Computed values

clean Ru(0001) vs. SiOCH modelled as methylated a-SiO₂ with 2.8 Si-CH₃/nm² and 1.4 OH/nm², initial uptake of bis(ethylcyclopentadienyl)ruthenium after the inhibitor bis(dimethylamino)dimethylsilane (100 Pa; a layer with a one-molecule gap in each cell wherever it stays, which leaves SiOCH with none), p_precursor = 10 Pa by transition-state theory on rev-vdW-DF2//r²SCAN+rVV10 (no better than guessing on published processes) (remark: this method missed its lab check on sticking probabilities; first steps on ideal surfaces, not a film's selectivity; one patch of a glass that a learned potential made; the slab may have a lower form; this approach missed its lab check on selectivity; uptake on Ru(0001) may be too high; uptake on SiOCH may be too high) → orders of magnitude by which uptake on Ru(0001) is faster than on SiOCH at 250 °C 17.6, orders of magnitude by which uptake on Ru(0001) is faster than on SiOCH at 350 °C 14.4